DFT results

adsorbed ZrCl₄ on alpha-quartz SiO₂(0001), 9.7 geminal SiOH/nm², molecularly adsorbed at 0.70 per nm² | RPA+rSE@PBEsol//r2SCAN+rVV10 (remark: not checked against measurements) | binding energy to the surface (negative if bound) -1.20 eV
CoCp2 adsorbed on bare Si(100), with buckled dimers (p(2×2)), coverage 0.85 per nm², intact | HSE06-D3//r2SCAN+rVV10 (remark: the same calculation in r2SCAN+rVV10 missed its lab check; partly dissociated, with a bond stretched by over 18%) | binding energy to the surface (negative if bound) -2.43 eV